Calculated properties

| compound | symmetry | system | method | remark | result |
|---|---|---|---|---|---|
| K2NiF4-type ZrBa2O4 | - | Cs_Ba defect, 1 in 10 | BEEF-vdW | - | calculated largest gap near E_F 3.228 eV; calculated energy gap between occupied and unoccupied states 0.000 eV |
| Ba2Pt4Ga3Sb | C222 | neutral Ga vacancy (4-fold site), 30-atom cell | rMS-RPBEl | - | density of states within about 0.4 eV of the Fermi energy 0.464 states/eV per atom |
| Cu10Sn3 | P63/m | Ga substituting for Sn, 1 in 6 | r2SCAN meta-GGA | doubtful | substitutional energy -0.46 eV |
| In5AlAs2Sb4 | Pm | Pb substituting for In (site 1 of 5), 1 in 10 | DFT (PBEsol) | - | substitutional energy 0.87 eV |
| Zr3Co2Cu | P4/mmm | - | MACE-MPA-0 (machine-learned potential) | - | Voigt–Reuss–Hill shear modulus 27.29 GPa; VRH Young's modulus 76.07 GPa; elastic stiffness c11 153.3 GPa; elastic stiffness c12 98.73 GPa; elastic stiffness c13 101.6 GPa; elastic stiffness c33 166.7 GPa |
| NbNi | P4/mmm | - | HISS+SOC | - | calculated E_g 0.00 eV |
| Zn4S2SeTe | I-4 | As substituting for Se, 1 in 5 | r2SCAN+rVV10 | - | substitutional energy 2.14 eV |
| tetragonal AuPd3 | #139 | (100) surface plane, 3.9 Å film | DFT-LDA | - | calculated E_g 0.00 eV |
| monoclinic HgAg2GeS3Te | #8 | Cl_Te defect, 1 in 4 | HSE06 hybrid DFT | - | calculated largest gap near E_F 0.672 eV; calculated energy gap between occupied and unoccupied states 0.000 eV |
| monoclinic GaAl3Na4P4H4 | #8 | - | PET-MAD-S 1.6+D3(BJ) (machine-learned potential) | - | polycrystalline transverse sound velocity 3.722 km/s; Θ_D (elastic) 477.7 K |
| trigonal GaBP2 | #156 | (11-20) surface plane, 3.5 Å film | HSE06 hybrid DFT | - | surface energy per unit area 0.41 J/m² |
| Ta2NbSi2 | P4/mbm | - | WC | - | density of states within about 0.2 eV of the Fermi energy 0.616 states/eV per atom |
| monoclinic Al3In4As2Sb5 | #8 | Cd_Al defect (next to 4 Sb), 1 in 9 | r2SCAN+SOC | doubtful: it includes the strain energy of another functional's geometry | substitutional energy 0.70 eV |
| rhombohedral Sb8Te3 | #166 | Nb_Sb defect (site 2 of 4), 4.17% Nb | r2SCAN+D3(BJ) | - | cell parameter a 4.314 angstrom; unit cell dimension c 62.66 angstrom; average nearest-neighbor distance at the 3-coordinate dopant site 2.872 angstrom; change in average atomic volume -2.715 % |
| tetragonal FeW2B2 | #127 | C_B defect, 1 in 12 | r2SCAN meta-GGA | - | density of states within about 0.4 eV of the Fermi energy 0.423 states/eV per atom; spin polarisation of the electronic states near the Fermi level -4.73 %; cell spin magnetic moment 12.52 μ_B; largest atomic spin magnetic moment 2.026 μ_B |
| monoclinic Mo3Ta2S5Se5 | #8 | sheet, 1 layer | rVV10 | - | density of states within about 0.2 eV of the Fermi energy 0.473 states/eV per atom |
| Ti3MoC3 | Cmcm | - | PET-OMAD-S (machine-learned potential) | without LO-TO splitting | highest Γ-point phonon frequency 741 cm^-1 |
| rhombohedral Zn2Au4LaMg | #166 | (10-10) surface plane, 6.4 Å film | r2SCAN+SOC | - | electron work function 3.82 eV |
| Ti5RhSb2 | I4/mcm | (101) surface, 9.2 Å film | DFT (PBEsol) | - | electron work function 3.88 eV |
| cubic PdSe2 | - | Y_Pd defect, 1 in 8 | HSE06 hybrid DFT | - | substitutional energy -2.95 eV |
| trigonal Ag3Ca3As2Sb | #157 | Au_Ag defect, 1 in 18 | r2SCAN meta-GGA | - | substitutional energy -0.13 eV |
| rhombohedral AlSiTe | #166 | sheet, 1 layer | r2SCAN+rVV10 | - | cleaving energy 0.25 J/m² |
| orthorhombic Al2FeMn | #63 | - | DFT (PBEsol) | - | wavenumber of the lowest-lying optical phonon at the Brillouin zone centre (negative if imaginary) 62.61 cm^-1 |
| rhombohedral Cu2RhBa | #160 | (11-20) surface plane, 4.3 Å film | HSEsol+SOC | doubtful: it includes the strain energy of another functional's geometry | surface energy per unit area 1.01 J/m² |
| hexagonal NiAgS2 | #194 | (11-20) surface plane, 5.0 Å film | r2SCAN meta-GGA | - | density of states within about 0.2 eV of the Fermi energy 0.428 states/eV per atom |
| α-Bi2Rh | - | (001) surface plane, 12.3 Å film | r2SCAN meta-GGA | - | ⟨d_NN⟩ 2.671 angstrom; separation of the film's two opposite outermost atomic planes 10.51 angstrom; shortest interatomic contact 2.599 angstrom |
| AlGa2Mg3 | - | (010) film, about 7 Å thick ({001} on the underlying tetragonal axes) | r2SCAN-L | - | density of states within about 0.2 eV of the Fermi energy 0.414 states/eV per atom |
| cubic inverse perovskite Ca3GeO | - | Cl_O defect, 1 in 8 | SCAN | doubtful | cell spin magnetic moment 0.436 μ_B; largest atomic spin magnetic moment 0.016 μ_B |
| NiAs-type TiSe | - | Hf_Ti defect, 1 in 18 | HSE06 hybrid DFT | - | substitutional energy 0.12 eV |
| orthorhombic Al2PdTi3 | #65 | Au_Pd defect, 1 in 6 | r2SCAN meta-GGA | - | cell parameter a 3.834 angstrom; b 11.81 angstrom; unit cell dimension c 4.178 angstrom; average nearest-neighbor distance at the 12-coordinate dopant site 2.828 angstrom; change in average atomic volume 0.375 % |
| triclinic In2ZnS2Se2 | #1 | Cl_S defect (site 2 of 2), 1 in 10 | DFT (PBEsol) | - | calculated largest gap near E_F 1.056 eV; calculated energy gap between occupied and unoccupied states 0.000 eV |
| tetragonal AgPd4Ca5 | #123 | - | SG4 | - | calculated E_g 0.00 eV |